Simulation summary

amorphous HfO2 bearing 6.7 fluorine atoms per square nanometer, reaction F* + Hf(MeCp)2Me(OMe) → Me* + Hf(MeCp)2F(OMe) (Hf(MeCp)2Me(OMe) = methoxo(methyl)bis(methylcyclopentadienyl)hafnium), 1.19 nm² surface unit cell by ωB97M-V//r2SCAN+rVV10 (remark: not checked against measurements; one patch of a glass that a learned potential made; the slab has a lower form) → reaction energy from the separated reactants to the adsorbed products -1.36 eV, ΔE_rxn (separated reactants → separated products) 0.15 eV, ΔE_des (gaseous product) 1.51 eV
clean TiN(100), reaction Mo(cht)(CO)3 → C10H7MoO3* + H* (by C-H scission, on the surface's metal atoms; Mo(cht)(CO)3 = tricarbonyl(cycloheptatriene)molybdenum) at a full inhibitor layer of 3-hexyne (bound by hexyne → C6H9* + ½ H2; 2.8 per nm²), 1.78 nm² surface unit cell by r2SCAN+rVV10 (remark: not checked against measurements; a product has no bond to the surface, and might desorb) → reaction energy from the separated reactants to the adsorbed products 0.41 eV
amorphous SiO2 with 4.1 OH per nm², (cyclopentadienyl)tris(dimethylamido)hafnium adsorbed on a full inhibitor layer of (dimethylamino)dimethyl(octyl)silane (bound by SiMe2(nOct)(NMe2) + H* → SiC10H23* + C2H7N; 2.8 per nm²), less one molecule per cell,, 1.45 nm² cell, gas at 10 Pa by transition-state theory on optB88-vdW//r2SCAN+rVV10 (remark: not checked against measurements; a better pose may have been missed; one patch of a glass that a learned potential made; the reference layer relaxed to a lower form; the slab has a lower form; with estimated vibrations) → log10 of the equilibrium fractional coverage of the molecular (non-dissociated) precursor state at 250 °C, ignoring its reactions -4.4
bare (0001) face of ruthenium, H2O adsorbed on a full inhibitor layer of butyl(dimethylamino)dimethylsilane (bound by SiMe2(nBu)(NMe2) → SiC8H20N* + ½ H2; 1.9 per nm²), surface cell area 1.57 nm², p = 10 Pa by transition-state theory on rev-vdW-DF2//r2SCAN+rVV10 (remark: r2SCAN+rVV10 missed its lab check on layers' densities and losses) → log10 of the equilibrium fractional coverage of the molecular (non-dissociated) precursor state at 250 °C, ignoring its reactions -9.1
bare (111) face of copper, TiI4 adsorbed on a full inhibitor layer of aniline (bound by aniline → C6H6N* + ½ H2; 5.4 per nm²), 1.48 nm² surface unit cell by rev-vdW-DF2//r2SCAN+rVV10 (remark: not checked against measurements) → molecular adsorption energy (negative if bound) -0.45 eV
bare (110) face of tungsten, bis(acetylacetonato)dioxomolybdenum adsorbed on a full inhibitor layer of butanethiol (bound by BuSH → C4H9S* + ½ H2; 6.1 per nm²), less one molecule per cell,, 1.48 nm² surface unit cell by transition-state theory on r2SCAN+rVV10 (remark: not checked against measurements; the reference layer relaxed to a lower form; with estimated vibrations) → Arrhenius activation energy of molecular desorption at 250 °C 0.81 eV, log₁₀ of the Arrhenius prefactor for desorption of the intact molecule, in s⁻¹, at 250 °C 18.6, base-10 logarithm of the rate constant for desorption of the intact molecule in s⁻¹ at 150 °C 8.9, base-10 logarithm of the rate constant for desorption of the intact molecule in s⁻¹ at 250 °C 10.7, base-10 logarithm of the rate constant for desorption of the intact molecule in s⁻¹ at 350 °C 12.0